| formula | space group | functional | result |
|---|---|---|---|
| MnScCsCl6 | No. 149 | MACE-MPA-0 (machine-learned potential) | lowest zone-centre optic mode frequency (negative when imaginary) 20.63 cm-1 |
| HfTiSi | P4/nmm | DFT (LDA) | heat of formation -0.8 eV atom⁻¹ |